{"formula": "clean Al(111) + 7.3 F/nm²", "case": "recoil ejection of AlF from the surface, kick along the outward normal to the group AlF as a whole with ligands that it shared with its neighbours, which has 7 Al-Al and 1 F-Al bonds to the surface and whose Al lies 4.69 Å below the highest atom, 0.83 nm² cell at 0 K, one trajectory after a recoil of 5.364 eV", "xc": "r2SCAN molecular dynamics", "sum of the sphere-projected local magnetic moments on the AlF at 12.7 fs [Bohr magnetons]": 0.00, "sum of the sphere-projected local magnetic moments on the AlF at 23.1 fs [Bohr magnetons]": 0.00, "sum of the sphere-projected local magnetic moments on the AlF at 37.01 fs [Bohr magnetons]": 0.00, "sum of the sphere-projected local magnetic moments on the AlF at 53.89 fs [Bohr magnetons]": 0.00, "sum of the sphere-projected local magnetic moments on the AlF at 74.13 fs [Bohr magnetons]": 0.00, "sum of the sphere-projected local magnetic moments on the AlF at 97.78 fs [Bohr magnetons]": 0.00}